DFT results

1. C2H6Br5SeTa [Cmc21], -0.8% biaxial strain in the (100) plane: HSE06+D3(BJ) mean atomic volume 19.0 Å3/atom
2. MgAu4P2 [P4_2/mnm]: r2SCAN mean atomic volume 18.7 Å3/atom
3. BaPbSn2O6 [Pmm2]: r2SCAN lattice parameter a 4.122 Å, unit cell dimension b 8.226 Å, unit cell dimension c 4.121 Å, density 8.057 g/cm^3, nearest-neighbor distance averaged over all atoms 2.184 Å, shortest Pb nearest-neighbour distance 2.573 Å
4. Ir2CuAl [P4/mmm]: vdW-DF-C09 computed band gap 0.00 eV
5. InVF6 [Fm-3m]: PET-OMat-S (machine-learned potential) (remark: without LO-TO splitting) highest optical phonon frequency at Γ 632 cm⁻¹
6. SnReS4 [P2/m]: rev-vdW-DF2 mean atomic volume 20.1 Å3/atom
7. HfTaNb2Ni4Si8 [I4mm], spins ferromagnetic: HSE06 net magnetization 0.18 μ_B/atom
8. Y3ScGa4O12 [Pm]: LDA (remark: doubtful: it includes the strain energy of another functional's geometry) enthalpy of formation -3.04 eV atom⁻¹
9. HfPtSe4 [P1]: LDA hole effective mass (harmonic mean over directions) 0.598 m0
10. NbS2 [R3m]: rev-vdW-DF2 density 4.601 g/cm^3, nearest-neighbor distance averaged over all atoms 2.476 Å, lattice parameter a 3.336 Å, unit cell dimension c 35.27 Å, mean distance d_avg of the 6 nearest atoms from the Nb site 2.477 Å; vs measured: NbS2 (phase not stated): density 4.4 g/cm³
11. Co3RuAl4 [Im-3m]: PBEsol+DMFT computed band gap 0.00 eV
12. MgHfN2 [P3m1]: PBEsol computed band gap 2.32 eV